Computed values

1. amorphous SiO2 surface carrying 4.1 × 10¹⁴ OH/cm², band of the symmetric Si-C stretch of CH3 bonded to Si (mixed with the motion of the slab's own bonds; symmetric Si-O stretch of O bonded to two Si; one mode per cell) at the reacting site after the step O-H* + SiMe3(NMe2) → O-SiMe2(NMe2)* + CH4, lateral cell size 1.5 nm²: r2SCAN+rVV10 (remark: one small patch, and a learned potential made the glass; noisy force constants; the product may have lower forms; less sure, as it couples to atoms that were held) share of the named motion in the band 19 %